First-principles data

[B3LYP-D4/C-PCM with no outer waters] [Ga(C2O4)3]3− in water, octahedral, singlet, ligand bound by 6 carboxyl O; ligand, in any protonation state: oxalate: bond length r(Ga–O) to the ligand's carboxyl group = 1.992 angstrom
[HISS] F on O's site in amorphous In-Zn oxide (In:Zn = 1:1), mean over sites (remark: a learned potential made the glass; not checked against measurements; a lower hop is often missed; one hop doesn't show how mobile it is; the sites that gave a value needn't be typical): minimum F jump barrier, charge state +1 = 1.91 eV
[r²SCAN+rVV10//rev-vdW-DF2] Ni(CH2CHCH2)Cp adsorbed on Al/Ni-terminated NiAl(110) precovered with 2.1 CH3CH(CH2)CH3 per nm², 0.94 nm² cell (remark: the same calculation in rev-vdW-DF2 missed its lab check on clean surfaces): E_f vs. gas-phase Ni(CH2CHCH2)Cp = -0.84 eV, change in E_ads with respect to the pristine surface (positive = less strongly bound) = -0.17 eV
[LAK ΔSCF on r²SCAN geometries] amorphous InGaZnO4 of low density (5.24 g/cm³), In atom (with a share of the trapped electrons; neighbours O at 2.07, 2.18, 2.20, 2.37 and 2.37 Å; nearest metal In at 2.83 Å; 2.79 Å from the defect) at interstitial H (charge -1; as a hydroxyl; nearest metals Zn at 2.5 Å, Zn at 2.6 Å, In at 2.8 Å, Ga at 2.9 Å and Zn at 3.1 Å) (remark: not checked against measurements; a learned potential made the glass; the structure isn't a minimum in HSE06; metals trap two of the electrons, and in HSE06 such forms are almost never as stable as charge +1; without the cell's charged background, about 0.2 eV higher per unit of positive charge): In 3d chemical shift in binding energy, referenced to the average of all In sites in the defect-free film = -0.47 eV
[r²SCAN] monoclinic ZrO2 [P21/c], Hf on Zr's site next to N on O's site, charge +4, at a 3-fold site of O, C1 symmetry, local vibrational mode: the highest of 2 (remark: its lab check passed, but had no case like this): Δω_harm (¹⁴N → ¹⁵N at the defect N) = -22.6 cm-1
[rev-vdW-DF2] Ru(0001), with a quarter layer of O in hcp hollows (2×2), band of the antisymmetric deformation of CH3 bonded to C (the higher in wavenumber of 2 such; 3 modes per cell) at the reacting site after the step ZnEt2 → ZnEt* + Et*, slab model with a cell area of 1.0 nm² (remark: such values missed their lab check in r2SCAN+rVV10; the product may have lower forms): harmonic band position averaged over modes with intensities as weights = 1440 cm-1
[LAK on r²SCAN geometries] cubic SrTiO3 (Pm-3m) with Cl on 4.17% of the O sites (2.1×10²¹ cm⁻³), periodic array of neutral dopants, at the undoped r2SCAN lattice, no spin-orbit coupling (remark: not checked against measurements; forms that distort the whole host were lower): scattering potential of the dopant for conduction electrons (product of cell volume and r.m.s. matrix element, wave vector change 0.80 Å⁻¹, 0.09 eV from the band edge) = 32 eV Å³
[PBEsol] YAl [Cmcm], antisite disorder, long-range order parameter 0.75, where 1 is ordered and 0 random (remark: even the perfect host changes shape in PBEsol, so it may not keep this structure; the lattice partly rebuilt itself on relaxing; a cell changed shape, which a film might not allow): crystal density = 4.05 g/cm3, ΔV/V0 vs. the defect-free crystal with equal site count (uncertainty ≥ 0.5 percentage points) = -3.7 %